DFT results

1. the gas-phase reaction Ru(CO)4(PF3) → Ru(CO)3(PF3) + CO: ωB97M-V//PBE0-D3(BJ) (remark: this method missed its lab check) bond dissociation enthalpy at 298 K 136.4 kJ mol⁻¹, reaction Gibbs energy, ΔrG, at T = 298 K and p = 1 bar 92 kJ mol⁻¹, reaction Gibbs energy, ΔrG, at T = 500 K and p = 1 bar 61 kJ mol⁻¹, reaction Gibbs energy, ΔrG, at T = 700 K and p = 1 bar 30 kJ mol⁻¹
2. gas-phase reaction Si(NMe2)3(dmae) → Si(NMe2)3 + dmae, dmae: 2-dimethylaminoethoxo: CCSD(T)//PBE0-D3(BJ) (remark: not checked against measurements) bond dissociation enthalpy at 298 K 513.0 kJ mol⁻¹
3. gas-phase reaction SiF3(NHEt) → SiF3 + NHEt: CCSD(T)//PBE0-D3(BJ) (remark: not checked against measurements) bond dissociation enthalpy at 298 K 472.4 kJ mol⁻¹
4. gas-phase reaction GaCl2(NiPr2) → GaCl2 + NiPr2: ωB97M(2)//PBE0-D3(BJ) (remark: not checked against measurements) bond dissociation enthalpy at 298 K 317.8 kJ mol⁻¹
5. gas-phase reaction IrI4 → IrI3 + I: CCSD(T)//PBE0-D3(BJ) (remark: not checked against measurements; a ground state's spin is unsure; the program warned about an electronic state) bond dissociation enthalpy at 298 K 207.6 kJ mol⁻¹
6. gas-phase reaction InH2(NMe2) → InH(NMe2) + H: PBE0-D3(BJ) (remark: not checked against measurements) bond dissociation enthalpy at 298 K 290.3 kJ mol⁻¹, entropy of reaction at 298 K and 1 bar 124 J/(mol K)
7. gas-phase reaction In(dmamp)3 → In(dmamp)2 + dmamp, dmamp: 1-dimethylamino-2-methyl-2-propoxo: PBE0-D3(BJ) (remark: not checked against measurements) bond dissociation enthalpy at 298 K 324.1 kJ mol⁻¹, entropy of reaction at 298 K and 1 bar 249 J/(mol K)
8. gas-phase reaction GaMe2(NHEt) → GaMe2 + NHEt: PBE0-D3(BJ) (remark: not checked against measurements) bond dissociation enthalpy at 298 K 346.4 kJ mol⁻¹, entropy of reaction at 298 K and 1 bar 174 J/(mol K)
9. the gas-phase reaction BCl2(iPr-amd) → BCl2 + iPr-amd, iPr-amd: N,N'-diisopropylacetamidinato: PBE0-D3(BJ) (remark: not checked against measurements) bond dissociation enthalpy at 298 K 515.7 kJ mol⁻¹, entropy of reaction at 298 K and 1 bar 201 J/(mol K)
10. gas-phase reaction ZnMe(O2CH) → ZnMe + O2CH: PBE0-D3(BJ) (remark: not checked against measurements) bond dissociation enthalpy at 298 K 421.7 kJ mol⁻¹, entropy of reaction at 298 K and 1 bar 156 J/(mol K)
11. the gas-phase reaction Mo(C4H6)(CO)4 → Mo(C4H6)(CO)3 + CO, C4H6: butadiene: r2SCAN-D4//PBE0-D3(BJ) (remark: this method missed its lab check) bond dissociation enthalpy at 298 K 140.9 kJ mol⁻¹
12. gas-phase reaction SnMe3(SiMe3) → SnMe3 + SiMe3: CCSD(T)//PBE0-D3(BJ) bond dissociation enthalpy at 298 K 287.3 kJ mol⁻¹
13. the gas-phase reaction Mg(NCO)2 → Mg(NCO) + NCO: CCSD(T)//PBE0-D3(BJ) (remark: not checked against measurements) bond dissociation enthalpy at 298 K 461.5 kJ mol⁻¹
14. gas-phase reaction Al(allyl)Cl2 → AlCl2 + allyl: CCSD(T)//PBE0-D3(BJ) (remark: not checked against measurements; the program warned about an electronic state) bond dissociation enthalpy at 298 K 280.2 kJ mol⁻¹
15. gas-phase reaction MgCpF → MgCp + F: PBE0-D3(BJ) (remark: not checked against measurements) bond dissociation enthalpy at 298 K 567.1 kJ mol⁻¹, entropy of reaction at 298 K and 1 bar 130 J/(mol K)
16. the gas-phase reaction SnH3(SMe) → SnH3 + SMe: ωB97M-V//PBE0-D3(BJ) (remark: not checked against measurements) bond dissociation enthalpy at 298 K 281.3 kJ mol⁻¹, reaction Gibbs energy, ΔrG, at T = 298 K and p = 1 bar 237 kJ mol⁻¹, reaction Gibbs energy, ΔrG, at T = 500 K and p = 1 bar 206 kJ mol⁻¹, reaction Gibbs energy, ΔrG, at T = 700 K and p = 1 bar 176 kJ mol⁻¹
17. gas-phase reaction SiMe2 → SiMe + Me: PBE0-D3(BJ) bond dissociation enthalpy at 298 K 301.6 kJ mol⁻¹, entropy of reaction at 298 K and 1 bar 141 J/(mol K)
18. gas-phase reaction P(OMe)3 → P(OMe)2 + OMe: r2SCAN-D4//PBE0-D3(BJ) (remark: not checked against measurements) bond dissociation enthalpy at 298 K 356.3 kJ mol⁻¹
19. gas-phase reaction BH2(NEt2) → BH(NEt2) + H: PBE0-D3(BJ) (remark: not checked against measurements) bond dissociation enthalpy at 298 K 425.8 kJ mol⁻¹, entropy of reaction at 298 K and 1 bar 125 J/(mol K)
20. gas-phase reaction BBr3(NH3) → BBr3 + NH3: ωB97M(2)//PBE0-D3(BJ) (remark: this method missed its lab check) bond dissociation enthalpy at 298 K 113.2 kJ mol⁻¹
21. gas-phase reaction Rh(MeCp)(cod) → Rh(cod) + MeCp, cod: 1,5-cyclooctadiene: r2SCAN-D4//PBE0-D3(BJ) (remark: not checked against measurements) bond dissociation enthalpy at 298 K 374.5 kJ mol⁻¹
22. the gas-phase reaction B(NH2)3 → B(NH2)2 + NH2: ωB97M-V//PBE0-D3(BJ) (remark: not checked against measurements) bond dissociation enthalpy at 298 K 527.4 kJ mol⁻¹, reaction Gibbs energy, ΔrG, at T = 298 K and p = 1 bar 484 kJ mol⁻¹, reaction Gibbs energy, ΔrG, at T = 500 K and p = 1 bar 452 kJ mol⁻¹, reaction Gibbs energy, ΔrG, at T = 700 K and p = 1 bar 420 kJ mol⁻¹
23. the gas-phase reaction TiCl3(NHtBu) → TiCl3 + NHtBu: PBE0-D3(BJ) (remark: not checked against measurements) bond dissociation enthalpy at 298 K 313.4 kJ mol⁻¹, entropy of reaction at 298 K and 1 bar 184 J/(mol K)
24. gas-phase reaction RuCp(allyl)(CO) → RuCp(CO) + allyl: CCSD(T)//PBE0-D3(BJ) (remark: not checked against measurements; the program warned about an electronic state) bond dissociation enthalpy at 298 K 379.8 kJ mol⁻¹
25. the gas-phase reaction SiF3(NC4H8) → SiF3 + NC4H8, NC4H8: pyrrolidino: ωB97M(2)//PBE0-D3(BJ) (remark: not checked against measurements) bond dissociation enthalpy at 298 K 439.5 kJ mol⁻¹
26. gas-phase reaction Pt(C5Me5)Me3 → Pt(C5Me5)Me2 + Me: ωB97M-V//PBE0-D3(BJ) (remark: not checked against measurements) bond dissociation enthalpy at 298 K 216.6 kJ mol⁻¹, reaction Gibbs energy, ΔrG, at T = 298 K and p = 1 bar 165 kJ mol⁻¹, reaction Gibbs energy, ΔrG, at T = 500 K and p = 1 bar 130 kJ mol⁻¹, reaction Gibbs energy, ΔrG, at T = 700 K and p = 1 bar 96 kJ mol⁻¹
27. gas-phase reaction TaCl4(NHiPr) → TaCl4 + NHiPr: CCSD(T)//PBE0-D3(BJ) (remark: not checked against measurements) bond dissociation enthalpy at 298 K 346.9 kJ mol⁻¹
28. gas-phase reaction Si(GeH3)(OMe)3 → Si(OMe)3 + GeH3: CCSD(T)//PBE0-D3(BJ) bond dissociation enthalpy at 298 K 325.7 kJ mol⁻¹
29. the gas-phase reaction Ga(mmp)3 → Ga(mmp)2 + mmp, mmp: 1-methoxy-2-methyl-2-propoxo: PBE0-D3(BJ) (remark: not checked against measurements) bond dissociation enthalpy at 298 K 378.0 kJ mol⁻¹, entropy of reaction at 298 K and 1 bar 224 J/(mol K)
30. gas-phase reaction InMe3(PMe3) → InMe3 + PMe3: ωB97M-V//PBE0-D3(BJ) (remark: this method missed its lab check) bond dissociation enthalpy at 298 K 65.9 kJ mol⁻¹, reaction Gibbs energy, ΔrG, at T = 298 K and p = 1 bar 21 kJ mol⁻¹, reaction Gibbs energy, ΔrG, at T = 500 K and p = 1 bar -13 kJ mol⁻¹, reaction Gibbs energy, ΔrG, at T = 700 K and p = 1 bar -46 kJ mol⁻¹
31. gas-phase reaction SeHF → SeH + F: ωB97M(2)//PBE0-D3(BJ) bond dissociation enthalpy at 298 K 322.4 kJ mol⁻¹
32. gas-phase reaction Zn(acac)2(NCMe) → Zn(acac)2 + MeCN, NCMe: acetonitrile, acac: acetylacetonato: r2SCAN-D4//PBE0-D3(BJ) (remark: not checked against measurements; a ligand is only loosely held) bond dissociation enthalpy at 298 K 21.2 kJ mol⁻¹